DFT results

We ran r²SCAN on Ba3Ag2Ge3 (Cmcm) and found that its spontaneous magnetization is 0.026 T and its P(E_F) is 22 %.